First-principles data

Q: What does transition-state theory on optB88-vdW//r2SCAN+rVV10 give for the reaction O-[C3H9Si]* + InCp → O-In* + [C3H9Si]C5H5 (InCp = (cyclopentadienyl)indium) at a full inhibitor layer of (dimethylamino)trimethylsilane (bound by SiMe3(NMe2) + H* → SiC3H9* + C2H7N; 2.8 per nm²), less one molecule per cell, on amorphous SiO2 with 4.1 OH per nm² (1.45 nm² cell, gas at 10 Pa) (remark: not checked against measurements; one patch of a glass that a learned potential made; the slab has a lower form; with estimated vibrations)?
A: The log10 of the rate constant of the reaction from the adsorbed state in s⁻¹ (250 °C) is -11.6.